Computed values

Crystal  Symmetry  System  Method  Remark  Specific surface energy [J/m²]  experiment
Hf2Ta3 (110)  C2/m  8.8-Å-thick slab  MACE-MPA-0 (machine-learned potential)  -  2.16  -
Co  Fm-3m  (110) surface, 4.9 Å film  EAM (force field)  -  2.28  Co (Fm-3m): mean surface energy = 2.282 J/m² (high temperature, near melting point)
Ni2AlAs (100)  Pmn2_1  7.0-Å-thick slab  GGA-PBE  -  1.38  -
Al (111)  -  16.3-Å-thick slab  r²SCAN  -  0.97  Al (Fm-3m): mean surface energy = 1.08 J/m² (polycrystal)
alpha-CuInSe2 (110)  -  12.2-Å-thick slab  r²SCAN  doubtful: it includes the strain energy of another functional's geometry  0.42  -
PtCu2 (001)  I4/mmm  14.7-Å-thick slab  MEAM (force field)  -  1.18  -
TiCrC2  R-3m  (11-20) surface, 4.4 Å film  GGA-PBE  doubtful: it includes the strain energy of another functional's geometry  2.96  -
TiNbO4 (010)  Cmmm  10.1-Å-thick slab  GGA-PBE  doubtful: it includes the strain energy of another functional's geometry  0.51  -
MgSiO3  C2/m  (100) surface, 15.5 Å film  GGA-PBEsol  -  1.13  -
fluorite-type CoSi2 (111)  Fm-3m  9.2-Å-thick slab  PET-OMat-S (machine-learned potential)  -  1.29  -
TaW (010)  Cmm2  6.9-Å-thick slab  PET-MAD-S 1.6 (machine-learned potential)  -  2.99  -
Be3ZnO4  Amm2  (010) surface, 6.8 Å film  GGA-PBE  -  2.68  -
Al5P3N2 (11-20)  R3m  7.2-Å-thick slab  r²SCAN  doubtful: it includes the strain energy of another functional's geometry  0.55  -
fluorite-type NiSi2 (111)  -  12.4-Å-thick slab  PET-OMat-S (machine-learned potential)  -  1.11  -
clinopyroxene MgGeO3  C2/c  (001) surface, 10.3 Å film  GGA-PBEsol  doubtful: it includes the strain energy of another functional's geometry  1.26  -
zinc-blende CdO (110)  -  5.5-Å-thick slab  GGA-PBEsol  doubtful: it includes the strain energy of another functional's geometry  0.98  CdO (Fm-3m): mean surface energy = 0.5 J/m² (rough surface enthalpy from heat of dissolution of powder, heat of solution calorimetry)